Simulation summary

We ran r²SCAN+rVV10 on SrBa2GeO (P4/mmm, No. 123) and found that its nearest neighbours (Sr–O) is 2.55 Å, its nearest neighbours (Ba–O) is 2.66 Å and its nearest neighbours (Ba–Ge) is 3.69 Å.
When Pd8Mg2Sb (C2/m, No. 12) is calculated with r2SCAN, the nearest neighbours (Mg–Pd) is 2.67 Å, the nearest neighbours (Pd–Sb) is 2.67 Å and the nearest neighbours (Pd–Pd) is 2.72 Å.
When V3O2F6 (P-1, No. 2) is calculated with r²SCAN+U, the nearest neighbours (V–O) is 1.74 Å and the nearest neighbours (V–F) is 1.90 Å.
We ran r2SCAN on Mo3Cr3Si2 (R32) and found that its nearest neighbours (Mo–Cr) is 2.36 Å and its nearest neighbours (Cr–Si) is 2.58 Å.
We ran r2SCAN on cesium tetradecahydrononaborate (P-1, No. 2) and found that its nearest neighbours (B–H) is 1.19 Å and its nearest neighbours (Cs–H) is 2.87 Å.
We ran r2SCAN on Pt7MnSb2 (I4/mmm, No. 139) and found that its nearest neighbours (Pt–Sb) is 2.69 Å, its nearest neighbours (Mn–Pt) is 2.78 Å and its nearest neighbours (Pt–Pt) is 2.78 Å.
When Fr2CuMoCl6 (Fm-3m) is calculated with r²SCAN+U+rVV10, the nearest neighbours (Mo–Cl) is 2.51 Å, the nearest neighbours (Cu–Cl) is 2.56 Å and the nearest neighbours (Fr–Cl) is 3.58 Å.
We ran r2SCAN on Rh4YB4 (P42/nmc, No. 137) and found that its nearest neighbours (B–B) is 1.81 Å, its nearest neighbours (Rh–B) is 2.19 Å and its nearest neighbours (Y–Rh) is 2.94 Å.
When SmLa3Cs4Se8 (R-3m, No. 166) is calculated with r²SCAN+rVV10, the nearest neighbours (Sm–Se) is 2.96 Å, the nearest neighbours (La–Se) is 3.02 Å and the nearest neighbours (Cs–Se) is 3.60 Å.
We ran r2SCAN on NpTl2RbF8 (I-4m2, No. 119) and found that its nearest neighbours (Np–F) is 2.19 Å, its nearest neighbours (Rb–F) is 2.82 Å and its nearest neighbours (Tl–F) is 2.82 Å.
When GdLa2Sb3 (P-3m1, No. 164) is calculated with r²SCAN+rVV10, the nearest neighbours (Gd–Sb) is 3.15 Å and the nearest neighbours (La–Sb) is 3.25 Å.
We ran r2SCAN on AlRh4Si3 (R3, No. 146) and found that its nearest neighbours (Rh–Si) is 2.45 Å and its nearest neighbours (Rh–Al) is 2.52 Å.
When Ga4AuCoSc2 (Amm2, No. 38) is calculated with r2SCAN, the nearest neighbours (Co–Ga) is 2.43 Å, the nearest neighbours (Ga–Ga) is 2.48 Å, the nearest neighbours (Au–Ga) is 2.59 Å, the nearest neighbours (Sc–Co) is 2.68 Å and the nearest neighbours (Sc–Au) is 2.79 Å.
When lutetium(III) fluoride (Pm-3m, No. 221) is calculated with r2SCAN, the nearest neighbours (Lu–F) is 2.13 Å.
When AmAgCsTe3 (Cmcm, No. 63) is calculated with r²SCAN+rVV10, the nearest neighbours (Ag–Te) is 2.76 Å, the nearest neighbours (Am–Te) is 3.07 Å and the nearest neighbours (Cs–Te) is 3.79 Å.
We ran r2SCAN on ZnHf4P (I422, No. 97) and found that its nearest neighbours (Zn–P) is 2.63 Å and its nearest neighbours (Hf–Zn) is 2.78 Å.